{"formula": "Ca3MgPd8", "sg": "R3m", "xc": "r2SCAN meta-GGA", "lattice parameter a [Å]": 5.377, "cell length c [Å]": 26.36}